| Crystal | Space group | Theory | Result |
|---|---|---|---|
| Y$_{2}$MgO$_{4}$ | P4/mmm, #123 | r2SCAN | calculated density 4.63 g cm⁻³; energy above the convex hull of competing phases 326 meV/atom; cohesive energy 6.33 eV per atom |
| Cu15O12(AsO4)2 | P-1 | r2SCAN | average volume per atom 10.7 Å^3/atom |